{"compound": "trigonal CsKCd₂Sb₂", "space_group": "P3̄m1", "method": "TASK", "mean electron effective mass [electron masses]": 0.07}
{"compound": "Y5InSe4", "space_group": "I4/m", "method": "PBEsol", "remark": "without LO-TO splitting", "highest zone-center phonon frequency [cm⁻¹]": 216}
{"compound": "chalcopyrite silver gallium selenide", "space_group": "I4̄2d", "method": "HSE06", "calculated widest gap near the Fermi level [eV]": 1.389, "calculated gap between filled and empty levels [eV]": 1.389, "measured": "band gap = 1.8 eV"}
{"compound": "BaHf4S8", "space_group": "R-3m", "system": "neutral S vacancy (site 1 of 2), 26-atom cell, from the pure elements", "method": "HSE06", "remark": "doubtful: it includes the strain energy of another functional's geometry", "formation energy [eV]": 4.39}
{"compound": "orthorhombic SrMgPtGa₂", "space_group": "Imm2", "method": "HSE03", "density of states within about 0.2 eV of the Fermi level [states/eV per atom]": 0.477}
{"compound": "HfNbMo2N4", "space_group": "P3m1", "method": "HSE06", "density of states within about 0.4 eV of the Fermi level [states/eV per atom]": 0.401}
{"compound": "B5N4P", "space_group": "Imm2", "method": "RPA@r²SCAN", "formation energy [eV per atom]": -0.80}
{"compound": "orthorhombic NiCu₃O₆", "space_group": "Cmmm", "system": "Cl_O defect (4-fold site), 1 of 18 replaced", "method": "HSE12s", "net spin moment of the cell [μB]": 10, "largest spin moment on one atom [μB]": 1.336}
{"compound": "hexagonal Fe (iron)", "space_group": "P6/mmm", "system": "(112̄0) surface, t_film = 3.8 Å", "method": "PBEsol", "mean distance to the nearest neighbour [Å]": 2.389, "distance between the film's outermost nuclei [Å]": 2.504, "shortest distance between two atoms [Å]": 2.389}
{"compound": "orthorhombic CsAuZnTe₂", "space_group": "Cmme", "system": "Hg_Au defect, 12.5% Hg substitution", "method": "PBEsol", "net spin moment of the cell [μB]": 1, "largest spin moment on one atom [μB]": 0.170}
{"compound": "Fe4CoPd2Ni", "space_group": "I4/mmm", "method": "LDA", "net magnetic moment [μB per atom]": 1.67}
{"compound": "MoNi2Zn", "space_group": "P4/mmm", "method": "HSE06", "density of states within about 0.2 eV of the Fermi level [states/eV per atom]": 0.497, "mean Fermi velocity [10⁵ m/s]": 4.916}
{"compound": "monoclinic SrCuMnSe₃", "space_group": "P2₁/m", "method": "SevenNet-l3i5 (machine-learned potential)", "lowest optical phonon at the zone centre (negative if imaginary) [cm⁻¹]": 42.13}
{"compound": "cubic Ba₂FeNbO₆ (barium iron niobate)", "space_group": "Fm3̄m", "method": "MGGAC", "remark": "not the ground state; doubtful", "mean electron effective mass [electron masses]": 0.77}
{"compound": "trigonal GeSeTe", "space_group": "P3m1", "method": "rMS-RPBEl", "remark": "doubtful: it includes the strain energy of another functional's geometry", "formation energy [eV per atom]": 0.03}
{"compound": "chalcopyrite zinc tin phosphide", "system": "Rh_Zn defect, 1 of 10 replaced", "method": "r²SCAN", "lattice constant a [Å]": 5.613, "lattice constant c [Å]": 11.42, "mean distance from the doped site to its 4 nearest neighbours [Å]": 2.276, "change in volume per atom [%]": -0.514}
{"compound": "Pb5Sn3S4Se4", "space_group": "Pmm2", "method": "HSE06", "formation energy [eV per atom]": -0.49}
{"compound": "monoclinic MoWNi₄Si₆", "space_group": "Pm", "method": "HSE06", "calculated band gap [eV]": 0.00}
{"compound": "IrCo2Al4", "space_group": "R-3m", "method": "TM", "density of states within about 0.2 eV of the Fermi level [states/eV per atom]": 0.615}
{"compound": "cubic calcium metasilicate perovskite", "system": "Co_Ca defect, 1 of 7 replaced", "method": "PBEsol", "remark": "doubtful: the cell's symmetry or starting geometry may have kept it from a lower structure", "calculated widest gap near the Fermi level [eV]": 2.632, "calculated gap between filled and empty levels [eV]": 0.764}
{"compound": "HgInPSe", "space_group": "R3m", "system": "(11-20) surface, 12.6 Å film", "method": "HSE06", "calculated smallest direct gap [eV]": 1.357}
{"compound": "LaPtAuAl2", "space_group": "P4/nmm", "system": "(100) surface, 4.4 Å film", "method": "PBEsol", "surface energy [J/m²]": 1.27}
{"compound": "hexagonal CaNb₆Sn₆", "space_group": "P6/mmm", "system": "Bi_Sn defect (site 2 of 3), 1 of 18 replaced", "method": "SCAN+rVV10", "remark": "doubtful: it includes the strain energy of another functional's geometry", "substitution energy [eV]": 0.34}
{"compound": "orthorhombic Sr₂Sc₂Ag₂Te₃Se₃", "space_group": "Amm2", "method": "PET-OMat-S+D3(BJ) (machine-learned potential)", "volume [Å³ per atom]": 25.6}
{"compound": "NbS", "space_group": "P3m1", "system": "B substituting for S, 1 in 18", "method": "r²SCAN", "density of states within about 0.4 eV of the Fermi level [states/eV per atom]": 0.543}
{"compound": "tetragonal V₅Se₄", "space_group": "I4/m", "method": "vdW-DF2", "density of states within about 0.4 eV of the Fermi level [states/eV per atom]": 0.730}
{"compound": "Ge2AlTaO6", "space_group": "R3", "system": "sheet, 1 layer", "method": "rev-vdW-DF2", "ionization potential [eV]": 6.01}
{"compound": "B19 TiAu", "space_group": "Pmma", "system": "(100) surface, t_film = 4.6 Å", "method": "HSE06", "calculated band gap [eV]": 0.00}
{"compound": "trigonal Hf₂TaS₂Se₄", "space_group": "P3m1", "method": "r²SCAN+D3(BJ)", "lattice constant a [Å]": 3.624, "lattice constant c [Å]": 18.32}
{"compound": "tetragonal Sc₁₂GaAl₃", "space_group": "P4/mmm", "system": "Scᵢ⁰ defect, pure-element reservoirs, 32-atom supercell", "method": "r²SCAN+SOC", "remark": "doubtful: it includes the strain energy of another functional's geometry", "formation energy [eV]": 3.30}
{"compound": "double perovskite La₂FeCoO₆", "space_group": "R3̄", "method": "PET-OMat-S (machine-learned potential)", "shear modulus (Hill average) [GPa]": 81.88, "Young's modulus (Hill average) [GPa]": 209.2, "highest zone-centre vibration of the computed cell [cm⁻¹]": 630.2, "Poisson's ratio (Hill average)": 0.278, "longitudinal speed of sound in a polycrystal [km/s]": 6.216, "transverse speed of sound in a polycrystal [km/s]": 3.449}
{"compound": "trigonal Zr₂TaSiC₄", "space_group": "P3m1", "method": "HSE06", "density of states within about 0.2 eV of the Fermi level [states/eV per atom]": 0.365}